DFT results

compound, space group, case, theory, remark, total spin magnetic moment of the cell [μB], largest atomic spin magnetic moment [μB]
ordered Ga0.8Al0.2P, Imm2, "neutral vacancy on the gallium sublattice (V_Ga) (site 2 of 2), 30 atoms per supercell", PBEsol+D3, doubtful, 0.204, 0.095